Computed values

Mg3ZnO4 [Pm-3m] by r2SCAN shifted to the HSE06 gap → energy at which direct absorption first reaches 10 per micrometre 5.96 eV, direct absorption coefficient at 589 nm 0.00 per μm, ideal solar cell efficiency η (thickness L = 0.5 μm, direct absorption) 0.0 %
BaSr3Cl8 [Pm-3m] by r2SCAN+rVV10 shifted to the HSE06 gap → energy at which direct absorption first reaches 10 per micrometre 7.69 eV, direct absorption coefficient at 589 nm 0.00 per μm, ideal solar cell efficiency η (thickness L = 0.5 μm, direct absorption) 0.0 %
C6H8N4O2 [P2_1/c] by r2SCAN+rVV10 shifted to the HSE06 gap → energy at which direct absorption first reaches 10 per micrometre 1.32 eV, ideal solar cell efficiency η (thickness L = 0.5 μm, direct absorption) 31.4 %
Fr2RbCeCl6 [Fm-3m] by r2SCAN+U shifted to the HSE06 gap → energy at which direct absorption first reaches 10 per micrometre 7.69 eV, direct absorption coefficient at 589 nm 0.00 per μm, ideal solar cell efficiency η (thickness L = 0.5 μm, direct absorption) 0.0 %
antifluorite lithium selenide by r2SCAN shifted to the HSE06 gap → energy at which direct absorption first reaches 10 per micrometre 5.19 eV, direct absorption coefficient at 589 nm 0.00 per μm, ideal solar cell efficiency η (thickness L = 0.5 μm, direct absorption) 0.0 %
Tm2Sn2O7 [Fd-3m] by r2SCAN shifted to the HSE06 gap → energy at which direct absorption first reaches 10 per micrometre 5.74 eV, direct absorption coefficient at 589 nm 0.00 per μm, ideal solar cell efficiency η (thickness L = 0.5 μm, direct absorption) 0.0 %
K2MgMnF6 [Fm-3m] by r2SCAN+U shifted to the HSE06 gap → energy at which direct absorption first reaches 10 per micrometre 9.16 eV, direct absorption coefficient at 589 nm 0.00 per μm, ideal solar cell efficiency η (thickness L = 0.5 μm, direct absorption) 0.0 %
Na10Be4Si4O17 [P-43m] by r2SCAN shifted to the HSE06 gap → energy at which direct absorption first reaches 10 per micrometre 7.40 eV, direct absorption coefficient at 589 nm 0.00 per μm, ideal solar cell efficiency η (thickness L = 0.5 μm, direct absorption) 0.0 %
CaY2S4 [Fd-3m] by r2SCAN+rVV10 shifted to the HSE06 gap → energy at which direct absorption first reaches 10 per micrometre 4.03 eV, direct absorption coefficient at 589 nm 0.00 per μm, ideal solar cell efficiency η (thickness L = 0.5 μm, direct absorption) 0.5 %
C24H22I6S6 [P-1] by r2SCAN+rVV10 shifted to the HSE06 gap → energy at which direct absorption first reaches 10 per micrometre 1.49 eV, ideal solar cell efficiency η (thickness L = 0.5 μm, direct absorption) 31.0 %
elpasolite Rb2NaAlF6 [Fm-3m] by r2SCAN shifted to the HSE06 gap → energy at which direct absorption first reaches 10 per micrometre 10.31 eV, direct absorption coefficient at 589 nm 0.00 per μm, ideal solar cell efficiency η (thickness L = 0.5 μm, direct absorption) 0.0 %
SrAgW2O8 [P-1] by r2SCAN shifted to the HSE06 gap → energy at which direct absorption first reaches 10 per micrometre 1.89 eV, ideal solar cell efficiency η (thickness L = 0.5 μm, direct absorption) 17.7 %
Pb3P2S8 [P2_13] by r2SCAN+rVV10 shifted to the HSE06 gap → energy at which direct absorption first reaches 10 per micrometre 3.42 eV, direct absorption coefficient at 589 nm 0.00 per μm, ideal solar cell efficiency η (thickness L = 0.5 μm, direct absorption) 3.3 %
K2LiCoF6 [Immm] by r2SCAN+U shifted to the HSE06 gap → energy at which direct absorption first reaches 10 per micrometre 5.07 eV, direct absorption coefficient at 589 nm 0.00 per μm, ideal solar cell efficiency η (thickness L = 0.5 μm, direct absorption) 0.0 %
CaLaCr2O6 [Pmn21] by r2SCAN+U shifted to the HSE06 gap → energy at which direct absorption first reaches 10 per micrometre 1.69 eV, ideal solar cell efficiency η (thickness L = 0.5 μm, direct absorption) 27.2 %
CsMoF7 [Pa-3] by r2SCAN shifted to the HSE06 gap → energy at which direct absorption first reaches 10 per micrometre 6.00 eV, direct absorption coefficient at 589 nm 0.00 per μm, ideal solar cell efficiency η (thickness L = 0.5 μm, direct absorption) 0.0 %